compound	space group	case	functional	remark	result	experiment
Na2MoO2Se2	C2/c	lattice parameters set to Na2MoO2S2 values	HISS	doubtful: it relaxed to a cell whose proportions differ from the given one's by over 8%	calculated band gap 2.24 eV	-
GaB4As3Sb2	R3m	-	PET-OMat-S (machine-learned potential)	-	formation energy per atom 0.22 eV/atom	-
rubidium mercury selenide (Rb2HgSe)	Fm-3m	-	mBEEF	doubtful	m_e* 0.44 m₀	-
hexagonal chromium disilicide	-	ε_[11-20] = +1.5%, uniaxial	mBJ	-	calculated band gap 0.53 eV	unstrained CrSi2 (C40 hexagonal, P6222): band gap 0.35 eV (indirect)